{"formula": "FeTaTeSe2", "sg": "Pm, No. 6", "xc": "LDA", "remark": "not the ground state", "net spin moment [μB/atom]": 0.46}
{"formula": "GdScO3 (gadolinium scandate)", "sg": "Pnma, No. 62", "case": "-1% strain applied along the [001] axis", "xc": "GGA-PBEsol", "net spin moment [μB/atom]": 1.40}
{"formula": "CoPt2Ni", "sg": "P2/m", "case": "-1.2% biaxial strain in the (001) plane", "xc": "LAK", "net spin moment [μB/atom]": 0.88}
{"formula": "CaVZnF6", "sg": "P312, No. 149", "case": "biaxially strained by +3.6% in the (0001) plane, cell otherwise fixed", "xc": "CAM-B3LYP", "net spin moment [μB/atom]": 0.33}
{"formula": "spinel nickel germanate", "xc": "PBEsol+U", "net spin moment [μB/atom]": 0.57}
{"formula": "La2GaFeO6", "sg": "R-3, No. 148", "xc": "optB88-vdW+SOC", "remark": "not the ground state", "net spin moment [μB/atom]": 0.50}
{"formula": "GdCuO2", "sg": "P63/mmc", "case": "-3% biaxial strain in the (0001) plane", "xc": "GGA-PBEsol", "net spin moment [μB/atom]": 1.75}
{"formula": "NiWO4", "sg": "P2/c", "xc": "PBEsol+SOC", "remark": "not the ground state", "net spin moment [μB/atom]": 0.33}